Simulation summary

BaRh2Ge2 in I4/mmm by r²SCAN -> mass per unit volume 7.58 g/cm^3, signed distance to the hull of all other phases (positive above) -102 meV/atom, atomisation energy per atom 4.96 eV per atom, electronic DOS g(EF) 0.22 per eV per atom
Ni3InGa2 in P6/mmm, H_i center by r²SCAN (remark: in a cell of 12 atoms) -> E_bind (single H interstitial) -0.44 eV, effective volume of one added hydrogen atom 2.1 Å^3